First-principles data

N5NbZr4 (Immm, #71)
functional: SevenNet-0 (machine-learned potential)
lowest optical phonon at the zone centre (negative if imaginary): -98.42 cm⁻¹

rock-salt yttrium monoselenide, biaxial ε_∥ = -3%, (001) plane
functional: DFT (PBEsol)
lowest optical phonon at the zone centre (negative if imaginary): 200.8 cm⁻¹

CdF6Li2Zn (R3, #146)
functional: DFT (PBEsol)
lowest optical phonon at the zone centre (negative if imaginary): 120.2 cm⁻¹
mean electronic relative permittivity: 2.465

MgSnO2 (P4mm)
functional: DFT (LDA)
lowest optical phonon at the zone centre (negative if imaginary): 207.2 cm⁻¹

PbSi5Sn2 (Cm, #8)
functional: MACE-MPA-0 (machine-learned potential)
lowest optical phonon at the zone centre (negative if imaginary): 45.99 cm⁻¹

In2PAs (P-4m2), +2.4% biaxial strain in the (001) plane
functional: GFN1-xTB (tight binding)
lowest optical phonon at the zone centre (negative if imaginary): 38.82 cm⁻¹

GeBi2Te4, sheet, +0.8% biaxial strain in its plane
functional: MACE-MPA-0 (machine-learned potential)
lowest optical phonon at the zone centre (negative if imaginary): 25.43 cm⁻¹

Ge2NbSi2Ti3 (Pm, #6)
functional: PET-MAD-S 1.6 (machine-learned potential)
lowest optical phonon at the zone centre (negative if imaginary): 103.8 cm⁻¹